## Zn2Hg3Te5 in I-4m2, no. 119, +1.2% uniaxial strain parallel to [001]
HSE06 results
computed band gap: 0.63 eV

## AlRu3Ti2 in Cmmm, no. 65
PBEsol results
resistivity at 300 K: 13.0 μΩ cm

## ZnHg3PbTe5 in R3m, no. 160
r2SCAN results
computed smallest direct gap: 0.389 eV

## ZnAu2SiS2Te2 in C2, no. 5
B3LYP results
computed smallest direct gap: 1.819 eV

## Cd4SSe2Te in P-4m2, no. 115, P = 4 GPa
PET-OMAD-S (machine-learned potential) results
remark: without LO-TO splitting
highest zone-center phonon: 286 cm-1

## InAl2P2As in Imm2
r2SCAN results
volume: 22.8 Å³/atom

## InIrTiMg in F-43m, no. 216
PBEsol results
computed smallest direct gap: 1.116 eV

## AlRuTaTi in Pmmm, no. 47
PBEsol results
bulk modulus: 187 GPa

## Ba3LaY3O9 in R3
HSE06 results
remark: doubtful: it includes the strain energy of another functional's geometry
energy of mixing from Ba3Y4O9 and Ba3La4O9 in the R3 structure: 3.547 meV/atom

## rhombohedral CuScO2, +1.5% biaxial (11-20) strain at constant perpendicular cell length
PBEsol results
remark: without LO-TO splitting
highest zone-center phonon: 658 cm-1

## TiWSiC3 in P3m1, no. 156
vdW-DF2 results
volume: 12.9 Å³/atom

## Cu2MgSiS4 in I-42m, no. 121, (001) plane strained biaxially by +2.25%
r2SCAN results
remark: without LO-TO splitting
highest zone-center phonon: 489 cm-1